DFT results

[r²SCAN] Cu2La3Pd4 (#12): Pd–Cu nearest-neighbor distance = 2.49 angstrom, La–Pd nearest-neighbor distance = 3.13 angstrom
[r²SCAN] CuRuSc6 (#139): Sc–Cu nearest-neighbor distance = 2.78 angstrom, Sc–Ru nearest-neighbor distance = 2.78 angstrom, shortest Sc–Sc distance = 3.09 angstrom
[r²SCAN+rVV10] AgLuTe2 (#113): Ag–Te nearest-neighbor distance = 2.85 angstrom, Lu–Te nearest-neighbor distance = 2.99 angstrom
[r²SCAN] Ca2Ni2Si (#15): Ni–Si nearest-neighbor distance = 2.31 angstrom, Ca–Ni nearest-neighbor distance = 2.91 angstrom